Computed values

At the r2SCAN level, Y₄NiRh₂Pd (R-3m, no. 166) (spin-orbit: if heavy) shows a resistivity at 300 K of a square wire 8 nm wide in r2SCAN, with any correction for spin-orbit coupling of 23.4 μΩ cm.
At the r2SCAN level, Na₅Ca₂LaN₂ (P3m1, no. 156) (spin-orbit: if heavy) shows a resistivity at 300 K of a square wire 8 nm wide in r2SCAN, with any correction for spin-orbit coupling of 16.1 μΩ cm.
At the r2SCAN level, Sr11O8 (R-3m) (spin-orbit: if heavy) shows a resistivity at 300 K of a square wire 8 nm wide in r2SCAN, with any correction for spin-orbit coupling of 81.1 μΩ cm.
At the r2SCAN level, Y₃NiRh₂ (Pnma, no. 62) shows a resistivity at 300 K of a square wire 8 nm wide in r2SCAN, with any correction for spin-orbit coupling of 59.8 μΩ cm, a Drude lifetime of the electrons at 300 K in r2SCAN, with any correction for spin-orbit coupling of 14.7 fs, a phonon-limited resistivity at 77 K by Ziman's formula in r2SCAN, with any correction for spin-orbit coupling of 8.83 μΩ cm, a plasma energy in r2SCAN, with any correction for spin-orbit coupling of 2.71 eV, a rise of the phonon-limited resistivity with temperature at 300 K in r2SCAN, with any correction for spin-orbit coupling of 0.348 % per K and a ratio of the highest to the lowest resistivity by direction in r2SCAN, with any correction for spin-orbit coupling of 1.31.
At the r2SCAN level, Mg₂NiZnGe₂ (P-4m2, no. 115) (spin-orbit: if heavy) shows a resistivity at 300 K of a square wire 8 nm wide in r2SCAN, with any correction for spin-orbit coupling of 24.3 μΩ cm.
According to r2SCAN, Li₂ZnGa (F-43m, no. 216) (spin-orbit: if heavy) has a resistivity at 300 K of a square wire 8 nm wide in r2SCAN, with any correction for spin-orbit coupling of 19.8 μΩ cm.
At the r2SCAN level, MgZr₂N₃ (I4/mmm, no. 139) (spin-orbit: if heavy) shows a resistivity at 300 K of a square wire 8 nm wide in r2SCAN, with any correction for spin-orbit coupling of 30.0 μΩ cm.
According to r2SCAN, Ni₂AlSi₃ (R3m, no. 160) has a resistivity at 300 K of a square wire 8 nm wide in r2SCAN, with any correction for spin-orbit coupling of 18.1 μΩ cm, a Drude lifetime of the electrons at 300 K in r2SCAN, with any correction for spin-orbit coupling of 25.1 fs, a phonon-limited resistivity at 77 K by Ziman's formula in r2SCAN, with any correction for spin-orbit coupling of 0.44 μΩ cm, a plasma energy in r2SCAN, with any correction for spin-orbit coupling of 5.90 eV, a rise of the phonon-limited resistivity with temperature at 300 K in r2SCAN, with any correction for spin-orbit coupling of 0.425 % per K and a ratio of the highest to the lowest resistivity by direction in r2SCAN, with any correction for spin-orbit coupling of 1.16.
At the r2SCAN level, Sc₄SeS₃ (Cmmm, no. 65) shows a resistivity at 300 K of a square wire 8 nm wide in r2SCAN, with any correction for spin-orbit coupling of 46.4 μΩ cm, a Drude lifetime of the electrons at 300 K in r2SCAN, with any correction for spin-orbit coupling of 7.0 fs, a phonon-limited resistivity at 77 K by Ziman's formula in r2SCAN, with any correction for spin-orbit coupling of 6.26 μΩ cm, a plasma energy in r2SCAN of 4.03 eV, a rise of the phonon-limited resistivity with temperature at 300 K in r2SCAN, with any correction for spin-orbit coupling of 0.367 % per K and a ratio of the highest to the lowest resistivity by direction in r2SCAN, with any correction for spin-orbit coupling of 1.78.
According to r2SCAN, Ti₄Be₅Si₃ (Pm, no. 6) (spin-orbit: if heavy) has a resistivity at 300 K of a square wire 8 nm wide in r2SCAN, with any correction for spin-orbit coupling of 23.7 μΩ cm.
According to r2SCAN, Nb₅S₄ (I4/m, no. 87) has a resistivity at 300 K of a square wire 8 nm wide in r2SCAN, with any correction for spin-orbit coupling of 89.9 μΩ cm, a Drude lifetime of the electrons at 300 K of 5.1 fs, a phonon-limited resistivity at 77 K by Ziman's formula in r2SCAN, with any correction for spin-orbit coupling of 15.37 μΩ cm, a plasma energy in r2SCAN of 3.07 eV, a rise of the phonon-limited resistivity with temperature at 300 K in r2SCAN, with any correction for spin-orbit coupling of 0.369 % per K and a ratio of the highest to the lowest resistivity by direction in r2SCAN, with any correction for spin-orbit coupling of 1.61.
According to r2SCAN, Sc₂GaAl₅ (P4/mmm, no. 123) (spin-orbit: if heavy) has a resistivity at 300 K of a square wire 8 nm wide in r2SCAN, with any correction for spin-orbit coupling of 27.2 μΩ cm and a product of density and phonon-limited resistivity at 300 K of 26.9 μΩ cm g/cm³.